Simulation summary

crystal; system; theory; remark; average hop distance along the lowest-barrier percolating path [angstrom]
one boron atom introduced into the amorphous Ti35Al15N50 structure; avg. across cells; r2SCAN on a learned potential's geometries; a learned potential made the glass; 1.1
an extra Cl atom in amorphous Ru70Ta30; mean over cells; r2SCAN on a learned potential's geometries; "an unconverged hop may be higher; a learned potential made the glass"; 1.3